Computed values

ωB97X-D3(BJ) gives gaseous MoF5(hmds)⁻ (doublet, anion of: (bis(trimethylsilyl)amido)pentafluoromolybdenum) a widest F–Mo–N angle of 180 °.